{"compound": "Fe3Co2", "system": "slab model of the (0001) surface, ~8 Å thick ({111} of the parent cubic lattice), outermost Co replaced by Pd", "method": "DFT-PBEsol", "density of states within about 0.2 eV of the Fermi energy [states/eV per atom]": 1.005, "spin polarisation near the Fermi level [%]": -77.80, "largest local spin magnetic moment μ_spin [μB]": 2.873}
{"compound": "NiCu3", "space_group": "R-3m", "method": "DFT-r2SCAN", "density of states within about 0.2 eV of the Fermi energy [states/eV per atom]": 0.478, "average vF [10⁵ m/s]": 5.839}
{"compound": "Pd", "space_group": "Fm-3m", "system": "(001) surface, 5.8 Å film", "method": "PW91", "density of states within about 0.2 eV of the Fermi energy [states/eV per atom]": 2.202}
{"compound": "WMo", "space_group": "Cmmm", "system": "(100) surface plane, 6.3 Å thin film", "method": "DFT-PBEsol", "density of states within about 0.2 eV of the Fermi energy [states/eV per atom]": 1.242}
{"compound": "Hf3ZrCN3", "space_group": "R3m", "system": "(11-20) surface plane, 6.5 Å thin film", "method": "DFT-r2SCAN", "density of states within about 0.2 eV of the Fermi energy [states/eV per atom]": 0.469}
{"compound": "Ti2CN", "space_group": "P4/mmm", "system": "(110) surface plane, 8.5 Å thin film", "method": "DFT-PBEsol", "density of states within about 0.2 eV of the Fermi energy [states/eV per atom]": 0.244}
{"compound": "Ru2Rh", "space_group": "Cmcm", "system": "(001) surface plane, 6.4 Å thin film", "method": "optB88-vdW", "density of states within about 0.2 eV of the Fermi energy [states/eV per atom]": 1.362}
{"compound": "NiAs-type PtSn", "system": "(10-10) surface plane, 3.6 Å thin film", "method": "DFT-PBEsol", "density of states within about 0.2 eV of the Fermi energy [states/eV per atom]": 0.520}
{"compound": "Ru2Ni", "space_group": "P-3m1", "method": "DFT-PBE", "density of states within about 0.2 eV of the Fermi energy [states/eV per atom]": 1.390, "average vF [10⁵ m/s]": 3.655}
{"compound": "1T-TiSe2", "space_group": "P-3m1", "system": "isolated sheet, 3L", "method": "rSCAN", "density of states within about 0.2 eV of the Fermi energy [states/eV per atom]": 0.237}
{"compound": "monoclinic CoGe", "system": "(100) surface plane, 11.4 Å thin film", "method": "DFT (LDA)", "density of states within about 0.2 eV of the Fermi energy [states/eV per atom]": 0.716}
{"compound": "InBi", "system": "(100) film, about 12 Å thick, with Sb for the outermost Bi", "method": "DFT-PBEsol", "remark": "doubtful", "density of states within about 0.2 eV of the Fermi energy [states/eV per atom]": 0.448}